scalar-relativistic r2SCAN predicts that a two-atom system of uncharged Br and Tl in free space (lowest-energy state found, ratio of the interatomic potential to the unscreened nuclear repulsion) (remark: not checked against measurements) has a screening function (0.35 Å apart) of 0.0832, a screening function (0.4 Å apart) of 0.0657, a screening function (0.45 Å apart) of 0.0521, a screening function (0.5 Å apart) of 0.0412, a screening function (0.6 Å apart) of 0.0266 and a screening function (0.7 Å apart) of 0.0181.
RPBE//rev-vdW-DF2 gives c-[C(CH2CH2)CH(O)CHCHCHCH]* + O* → c-[C(CHCH2)CH(O)CHCHCHCH]* + OH* on Ru(10-15) (remark: not checked against measurements) a reaction energy (each species adsorbed separately) of -0.38 eV.
a mean-field microkinetic model on optB88-vdW//rev-vdW-DF2 (worse than guessing on published processes) predicts that thermal ALD of TiSi2 on Si-terminated C54-TiSi2(111) from Ti(N(CH3)2)4, then SiHCl3, then H2 (doses: 10 Pa for 2 s then 100 Pa for 10 s then 100 Pa for 10 s, with 5 s purges) (remark: this model missed its lab check; growth from the precursor alone may be false; the model has no sink for the precursor's carbon, so any that stays limits growth; saturation is unsure, as dense layers rebuild the surface; etching, with solid C favoured; that may be false, as this functional puts deposition too far uphill; the precursor alone deposits more if its residues can form a compound) has a net Si growth per cycle (200 °C) of -1.8 atoms/nm² and a net Ti growth per cycle (200 °C) of -0.91 atoms/nm².
scalar-relativistic CCSD(T) gives a two-atom system of uncharged He and Y in free space (b = 0 trajectory on the lowest electronic state found, as a function of relative translational energy) (remark: not checked against measurements) a distance of closest approach (at 1 eV) of 1.840 Å, a distance of closest approach (at 3 eV) of 1.528 Å, a distance of closest approach (at 10 eV) of 1.223 Å, a distance of closest approach (at 30 eV) of 0.934 Å, a distance of closest approach (at 100 eV) of 0.646 Å and a distance of closest approach (at 300 eV) of 0.4394 Å.